Simulation summary

LAK on r²SCAN geometries gives a Ga atom (bonded to 4 O; 3.79 Å from the defect) at an O vacancy holding one H (charge +1; as H on metal; the missing O was bonded to 3 In and 1 Ga; nearest metals In at 2.1 Å, In at 2.4 Å, In at 2.5 Å, Ga at 3.2 Å and Ga at 3.4 Å) in amorphous In-Ga oxide (In:Ga = 3:1) (remark: such values missed their lab check; a learned potential made the glass; includes a lasting rearrangement of the glass) a quadrupole coupling C_Q of ⁷¹Ga of -9.6 MHz. HSE06 on r²SCAN geometries gives a Ga atom (bonded to 4 O at 1.84 to 1.91 Å) in melt-quenched amorphous InGaZnO$_4$ (quench rate 270 K/ps) (undefected host, quenched structure no. 2) (remark: such values missed their lab check; a learned potential made the glass; the sign means little, as η is near 1) a quadrupole coupling C_Q of ⁷¹Ga of -18.0 MHz. HSE06 on r²SCAN geometries predicts that a Ga atom (bonded to 5 O; to 6 O without the defect; 2.42 Å from the defect) at an O vacancy holding one H (charge +1; as H on metal; the missing O was bonded to 1 In and 3 Ga; nearest metals Ga at 2.1 Å, Ga at 2.1 Å, In at 2.2 Å, Ga at 2.4 Å and Ga at 3.2 Å) in amorphous In-Ga oxide (In:Ga = 1:2) (remark: such values missed their lab check; a learned potential made the glass) has a quadrupole coupling C_Q of ⁷¹Ga of -20.2 MHz. r²SCAN gives a Ga atom (bonded to 4 O; 3.37 Å from the defect) at interstitial H (charge -1; as H on metal; nearest metals Ga at 1.5 Å, Ga at 2.9 Å, Ga at 2.9 Å, Ga at 3.0 Å and Ga at 3.0 Å) in amorphous Ga2O3 (remark: such values missed their lab check; a learned potential made the glass; usually not the lowest form at this charge; includes a lasting rearrangement of the glass) a quadrupole coupling C_Q of ⁷¹Ga of -21.6 MHz and a field-gradient asymmetry η of 0.21. LAK on r²SCAN geometries gives a Ga atom (bonded to 4 O; 3.90 Å from the defect) at an O vacancy (charge +2; the missing O was bonded to 2 Ga and 1 Zn; nearest metals Zn at 2.7 Å, Ga at 2.7 Å, Ga at 3.1 Å, Zn at 3.7 Å and Ga at 3.8 Å) in amorphous Ga-Zn-O with Ga:Zn = 1:1 (remark: such values missed their lab check; a learned potential made the glass) a quadrupole coupling C_Q of ⁷¹Ga of 9.7 MHz. HSE06 on r²SCAN geometries gives a Ga atom (bonded to 4 O at 1.83 to 1.86 Å) in a-In–Ga–Zn–O with cation ratio In:Ga:Zn = 3:1:2 (undefected host, quenched structure no. 1) (remark: such values missed their lab check; a learned potential made the glass) a quadrupole coupling C_Q of ⁷¹Ga of -11.5 MHz. HSE06 on r²SCAN geometries predicts that a Ga atom (bonded to 5 O; 3.75 Å from the defect) at an O vacancy (charge 0; the missing O was bonded to 2 Ga and 1 Zn; nearest metals Ga at 1.6 Å, Ga at 1.8 Å, Zn at 2.5 Å, Ga at 3.0 Å and Ga at 3.3 Å) in amorphous Ga-Zn-O with Ga:Zn = 5:1 (remark: such values missed their lab check; a learned potential made the glass) has a quadrupole coupling C_Q of ⁷¹Ga of -16.6 MHz. HSE06 on r²SCAN geometries predicts that a Ga atom (bonded to 4 O; 3.38 Å from the defect) at interstitial H (charge +1; as a hydroxyl; nearest metals In at 2.4 Å, In at 2.8 Å, Zn at 2.8 Å, In at 2.8 Å and In at 2.9 Å) in amorphous In-Ga-Zn oxide (In:Ga:Zn = 3:1:1) (remark: such values missed their lab check; a learned potential made the glass) has a quadrupole coupling C_Q of ⁷¹Ga of 24.0 MHz. LAK on r²SCAN geometries gives a Ga atom (bonded to 4 O at 1.82 to 1.87 Å) (the higher in coupling of 2 such) in a-In–Ga–Zn–O with cation ratio In:Ga:Zn = 1:2:1 (undefected host, quenched structure no. 3) (remark: such values missed their lab check; a learned potential made the glass) a quadrupole coupling C_Q of ⁷¹Ga of 7.1 MHz. r²SCAN gives a Ga atom (bonded to 4 O; 3.65 Å from the defect) at interstitial H (charge -1; as H on metal; nearest metals Ga at 1.6 Å, Zn at 2.5 Å, Ga at 2.7 Å, In at 2.9 Å and In at 3.3 Å) in a-In–Ga–Zn–O with cation ratio In:Ga:Zn = 1:4:1 (remark: such values missed their lab check; a learned potential made the glass; usually not the lowest form at this charge; the sign means little, as η is near 1) a quadrupole coupling C_Q of ⁷¹Ga of 7.0 MHz and a field-gradient asymmetry η of 1. HSE06 on r²SCAN geometries gives a Ga atom (bonded to 4 O; 3.04 Å from the defect) at interstitial H (charge -1; as a hydroxyl; nearest metals Zn at 2.5 Å, In at 2.5 Å, Zn at 2.6 Å, Zn at 2.6 Å and In at 2.7 Å) in a-In–Ga–Zn–O with cation ratio In:Ga:Zn = 1:1:4 (remark: such values missed their lab check; a learned potential made the glass; it may ionize in a larger cell; metals trap two of the electrons, and in HSE06 such forms are almost never as stable as charge +1; includes a lasting rearrangement of the glass) a quadrupole coupling C_Q of ⁷¹Ga of 14.1 MHz. LAK on r²SCAN geometries predicts that a Ga atom (bonded to 5 O; 2.33 Å from the defect) at interstitial H (charge +1; as a hydroxyl; nearest metals Ga at 2.3 Å, Zn at 2.5 Å, In at 2.6 Å, In at 2.9 Å and Ga at 2.9 Å) in amorphous In-Ga-Zn oxide (In:Ga:Zn = 1:3:6) (remark: such values missed their lab check; a learned potential made the glass) has a quadrupole coupling C_Q of ⁷¹Ga of 14.7 MHz.